Compound, Space group, Theory, Result
SrNiUS4, P21/m, r2SCAN, Drude plasma frequency 1.94 eV; rms Fermi velocity ⟨v_F²⟩^(1/2) 2.29 ×10⁵ m/s; ρ0λ product 43.9 ×10⁻¹⁶ Ω m²; min. plasma freq. 0.43 eV; ħω_p (max) 3.17 eV; resistivity × MFP along the best axis 21.3 ×10⁻¹⁶ Ω m²
CaCoNpO6, P-31c, HSE06, theoretical direct band gap 2.54 eV; theoretical Eg (with SOC) 2.21 eV; theoretical lowest direct bandgap including spin-orbit interaction 2.21 eV
BaHfSi2O7, C2, r2SCAN, electric field gradient Vzz at Ba 20.2 ×10²¹ V/m²; Ba-site field-gradient asymmetry parameter 0.74; absolute value of the nuclear quadrupole coupling constant of barium 115 MHz; highest zero-field quadrupole resonance frequency of the Ba nuclei 62.5 MHz; electric field gradient Vzz at Hf -15.9 ×10²¹ V/m²; Hf-site field-gradient asymmetry parameter 0.10
Y2MgIn3, Fmmm, r2SCAN, interband ε2 averaged over 800–2500 nm 29